{"formula": "Ti2IrGa", "sg": "Cmmm", "xc": "DFT (r2SCAN)", "quadrupole coupling size (Ir) [MHz]": 170, "highest NQR line (Ir) [MHz]": 96.2}
{"formula": "CuAuAl₂Te₄", "sg": "Pmn2₁", "xc": "r2SCAN+rVV10", "quadrupole coupling size (Au) [MHz]": 108, "highest NQR line (Au) [MHz]": 58.0}
{"formula": "LaCeOs₂P₂O₂", "sg": "P4mm", "xc": "DFT (r2SCAN)", "quadrupole coupling size (Os) [MHz]": 499, "highest NQR line (Os) [MHz]": 250, "field gradient's asymmetry (O)": 0.14}
{"formula": "MgAuZn2", "sg": "I-4m2", "xc": "DFT (r2SCAN)", "quadrupole coupling size (Au) [MHz]": 62.6, "highest NQR line (Au) [MHz]": 31.3}
{"formula": "Ca₅Ge₂Sb", "sg": "I4/mcm", "xc": "DFT (r2SCAN)", "quadrupole coupling size (Sb) [MHz]": 41.8, "highest NQR line (Sb) [MHz]": 12.1}
{"formula": "YRh₂Ir₃", "sg": "P6/mmm", "xc": "DFT (r2SCAN)", "quadrupole coupling size (Ir) [MHz]": 198, "highest NQR line (Ir) [MHz]": 103}
{"formula": "MnFe₁₄Ir", "sg": "Cmmm", "xc": "DFT (r2SCAN)", "quadrupole coupling size (Ir) [MHz]": 52.8, "highest NQR line (Ir) [MHz]": 29.7}
{"formula": "Zr₃CoIr", "sg": "C2/m", "xc": "DFT (r2SCAN)", "quadrupole coupling size (Ir) [MHz]": 384, "highest NQR line (Ir) [MHz]": 195}
{"formula": "ScIrSb", "sg": "Pnma", "xc": "DFT (r2SCAN)", "quadrupole coupling size (Ir) [MHz]": 202, "highest NQR line (Ir) [MHz]": 101}
{"formula": "La₂IrCu", "sg": "P4/mmm", "xc": "DFT (r2SCAN)", "quadrupole coupling size (Ir) [MHz]": 43.4, "highest NQR line (Ir) [MHz]": 21.7}
{"formula": "Mn2Co2Ir2AlSi", "sg": "P-4m2", "xc": "DFT (r2SCAN)", "quadrupole coupling size (Ir) [MHz]": 36.6, "highest NQR line (Ir) [MHz]": 20.8}
{"formula": "NbIr₄Zn₃", "sg": "P4/mmm", "xc": "DFT (r2SCAN)", "quadrupole coupling size (Ir) [MHz]": 73.9, "highest NQR line (Ir) [MHz]": 37.5}
{"formula": "MgIr2Si2", "sg": "I4/mmm", "xc": "DFT (r2SCAN)", "quadrupole coupling size (Ir) [MHz]": 663, "highest NQR line (Ir) [MHz]": 331}
{"formula": "Y₃PtAu₂In₃", "sg": "P6̄2m", "xc": "DFT (r2SCAN)", "quadrupole coupling size (Au) [MHz]": 346, "highest NQR line (Au) [MHz]": 173}
{"formula": "ScAu2Si", "sg": "Cmcm", "xc": "DFT (r2SCAN)", "quadrupole coupling size (Au) [MHz]": 112, "highest NQR line (Au) [MHz]": 61.5}
{"formula": "NbAuGaAl", "sg": "Pmmm", "xc": "DFT (r2SCAN)", "quadrupole coupling size (Au) [MHz]": 374, "highest NQR line (Au) [MHz]": 191}
{"formula": "Ca2BiIrO6", "sg": "R-3", "xc": "DFT (r2SCAN)", "quadrupole coupling size (Bi) [MHz]": 6.77, "highest NQR line (Bi) [MHz]": 1.13, "field gradient Vzz (Ir) [×10²¹ V/m²]": -30.6, "field gradient's asymmetry (Ir)": 0.00, "quadrupole coupling size (Ir) [MHz]": 604, "highest NQR line (Ir) [MHz]": 302}
{"formula": "Ca3CoGa3Ge2", "sg": "P-62m", "xc": "DFT (r2SCAN)", "quadrupole coupling size (Co) [MHz]": 91.5, "highest NQR line (Co) [MHz]": 18.8, "field gradient Vzz (Ga) [×10²¹ V/m²]": -7.36, "field gradient's asymmetry (Ga)": 0.24, "quadrupole coupling size (Ga) [MHz]": 30.4, "highest NQR line (Ga) [MHz]": 15.4}
{"formula": "BaHgPaCl6", "sg": "P-31c", "xc": "r2SCAN+rVV10", "quadrupole coupling size (Hg) [MHz]": 14.7, "highest NQR line (Hg) [MHz]": 7.33}
{"formula": "GdAuZn₂", "sg": "Cmcm", "xc": "DFT (r2SCAN)", "quadrupole coupling size (Au) [MHz]": 168, "highest NQR line (Au) [MHz]": 94.2}
{"formula": "Cu₃AuS₂", "sg": "R3̄m", "xc": "DFT (r2SCAN)", "quadrupole coupling size (Au) [MHz]": 660, "highest NQR line (Au) [MHz]": 330}
{"formula": "Zr₂IrAu", "sg": "Amm2", "xc": "DFT (r2SCAN)", "quadrupole coupling size (Au) [MHz]": 443, "highest NQR line (Au) [MHz]": 222}
{"formula": "ScPd₅Au₂", "sg": "Pbam", "xc": "DFT (r2SCAN)", "quadrupole coupling size (Au) [MHz]": 99.8, "highest NQR line (Au) [MHz]": 50.6}
{"formula": "CsAg₂AuTe₂", "sg": "C2/m", "xc": "r2SCAN+rVV10", "quadrupole coupling size (Au) [MHz]": 305, "highest NQR line (Au) [MHz]": 153}